Simulation summary

harmonic transition-state theory on optB88-vdW//rev-vdW-DF2 predicts that the reaction Ir(MeCp)(chd)* → Ir(cyclo[C(CH2)CHCHCHCH])(chd)* + H* on Ir(211) (chd: 1,3-cyclohexadiene) (remark: the same calculation in rev-vdW-DF2 missed its lab check on barriers; an adsorbate's ring lies on the surface, and has nearly left its metal) has a 200 °C forward rate constant, log10(k/s⁻¹) of -1.9, a 300 °C forward rate constant, log10(k/s⁻¹) of 0.8 and a 400 °C forward rate constant, log10(k/s⁻¹) of 2.6.

harmonic transition-state theory on rev-vdW-DF2 gives the reaction Ru(C6H6)(tmm)* → Ru(CH2C(CH)CH2)(C6H6)* + H* on Ru(0001) precovered with 7.5 NH per nm² (1.59 nm² cell, tmm: trimethylenemethane) (remark: this method missed its lab check on clean surfaces' barriers; the layer has a lower arrangement that the search missed; may be too fast, as any rise to the separated fragments isn't counted) a 200 °C forward rate constant, log10(k/s⁻¹) of 6.2, a 300 °C forward rate constant, log10(k/s⁻¹) of 7.3 and a 400 °C forward rate constant, log10(k/s⁻¹) of 8.1.

harmonic transition-state theory on rev-vdW-DF2 predicts that the bond-breaking step (CH3)2NNH2* → CH3N(CH2)NH2* + hydrogen adatom on rhodium (111) with a preadsorbed CH2CHCH2 density of 3.0 nm⁻² (1.01 nm² cell) (remark: this method missed its lab check on clean surfaces' barriers; the barrier may be too high, as the path starts above the reactants' lowest state; the layer rearranges into a higher form than its reference, and a lower one may exist; may be too fast, as any rise to the separated fragments isn't counted) has a 200 °C forward rate constant, log10(k/s⁻¹) of 5.0, a 300 °C forward rate constant, log10(k/s⁻¹) of 6.4 and a 400 °C forward rate constant, log10(k/s⁻¹) of 7.5.